DFT results

[r2SCAN] CaNiGa3 (#221): modulus of rigidity = 32 GPa, modulus of elasticity in tension = 84 GPa
[r2SCAN0] CaRe2O8 (#147): volume = 16.4 Å^3/atom
[G0W0 from r2SCAN] Sn2AsTe (R-3m): G0W0 electron lifetime at 2 eV = 15.2 fs, G0W0 electron inelastic mean free path at 2 eV = 18.5 nm, G0W0 electron inelastic mean free path at 5 eV = 2.4 nm, τ_h at 2 eV (G₀W₀) = 7.4 fs, hole IMFP at 2 eV (G0W0) = 6.6 nm
[PBEsol] Nb2O3F3 (#199): E_f = -2.93 eV per atom